First-principles data

LAK on r2SCAN geometries predicts that an O atom (bonded to 1 In and 2 Ga; 3.89 Å from the defect) at interstitial H (charge +1; as a hydroxyl; nearest metals Zn at 2.3 Å, Ga at 2.4 Å, Zn at 2.8 Å, In at 3.0 Å and Ga at 3.1 Å) in non-crystalline InGaZnO₄ (remark: such values missed their lab check; a learned potential made the glass; the structure isn't a minimum in HSE06; includes a lasting rearrangement of the glass) has a quadrupole coupling C_Q of ¹⁷O of 5.69 MHz.